[PBE] Al2Cu, thin (110)-oriented layer, ~12 Å thick, outermost Al replaced by Pt: workfunction = 4.71 eV